DFT results

Task: estimate the DFT (r2SCAN) result for Sr7CuIr16O48 (C2).
Answer: enthalpy of formation -1.30 eV/atom

Task: estimate the DFT (r2SCAN) result for Pd$_{15}$MnPS$_{15}$ (P1).
Answer: enthalpy of formation -0.48 eV/atom

Q: What does DFT (r2SCAN) give for 4H-GaN?
A: The enthalpy of formation is -0.65 eV/atom.

Task: estimate the r2SCAN+rVV10 result for SnLa$_2$O$_2$ (I4/mmm).
Answer: enthalpy of formation -2.78 eV/atom

Q: What does DFT (r2SCAN) give for Ni$_2$Po (P$\bar{3}$m1)?
A: The enthalpy of formation is 0.04 eV/atom.

Task: estimate the DFT (r2SCAN) result for HgPt4Te3 (Pm).
Answer: enthalpy of formation -0.24 eV/atom

Task: estimate the DFT (r2SCAN) result for Zr$_2$Cr$_2$SiO$_{12}$ (Pbcn).
Answer: enthalpy of formation -2.64 eV/atom

Q: What does r2SCAN+rVV10 give for Ir$_3$KB$_2$ (P$\bar{3}$c1)?
A: The enthalpy of formation is 0.20 eV/atom.

Task: estimate the DFT (r2SCAN) result for CuAuGa (P-62m).
Answer: enthalpy of formation -0.07 eV/atom

Q: What does DFT (r2SCAN) give for Li$_7$AsO$_2$ (Fd$\bar{3}$m)?
A: The enthalpy of formation is -1.38 eV/atom.

Task: estimate the DFT (r2SCAN) result for GaBi$_{25}$O$_{40}$ (P23) (no spin).
Answer: enthalpy of formation -1.29 eV/atom

Task: estimate the DFT (r2SCAN) result for BaV2TeO8 (P21/c).
Answer: enthalpy of formation -2.40 eV/atom